Simulation summary

compound & symmetry & functional & remark & formation energy [eV/atom] & measured \\
\hline
Li4OCl2 & I4/mmm & RPA@r2SCAN & - & -2.06 & - \\
monoclinic SnSr$_{2}$Ba$_{3}$S$_{6}$ & #5 & r2SCAN+rVV10+SOC & - & -2.16 & - \\
monoclinic Au$_{2}$RbKCs$_{2}$P$_{2}$ & #6 & RPA@r2SCAN & - & -0.52 & - \\
trigonal Gd$_{3}$Te$_{2}$Se & #164 & r2SCAN & not the ground state & -1.68 & - \\
tetragonal TlCs$_{4}$Br$_{5}$ & #79 & r2SCAN & - & -1.90 & - \\
cubic PtMn$_{4}$Ta & #216 & PET-OMat-S (machine-learned potential) & - & -0.23 & - \\
monoclinic Ni$_{6}$VTiSc$_{4}$ & #12 & PBEsol & - & -0.39 & - \\
rhombohedral AlFe$_{4}$VSi$_{2}$ & #166 & SevenNet-l3i5 (machine-learned potential) & - & -0.56 & - \\
cubic AlCuPdIr & #216 & MACE-MPA-0 (machine-learned potential) & - & -0.50 & - \\
hexagonal Ta$_{4}$GeSiN$_{2}$ & #187 & WC & doubtful: it includes the strain energy of another functional's geometry & -0.66 & - \\
Hf2Co3Al & R-3m & AM05 & - & -0.50 & - \\
orthorhombic Mo$_{2}$W & #65 & HSE06 & doubtful: it includes the strain energy of another functional's geometry & 0.00 & - \\
orthorhombic VNbTa$_{2}$N$_{4}$ & #25 & r2SCAN & - & -1.30 & - \\
orthorhombic MgRh$_{5}$ & #65 & PET-OMAD-S (machine-learned potential) & - & -0.12 & - \\
tetragonal Ir$_{2}$CaSrSi$_{2}$ & #99 & MS-PBEl & - & -0.69 & - \\
orthorhombic La$_{2}$Se$_{3}$ & #70 & PET-OMAD-S (machine-learned potential) & - & -1.81 & La2Se3 (I-43d): formation enthalpy -933.5 kJ/mol, or -1.935 eV/atom \\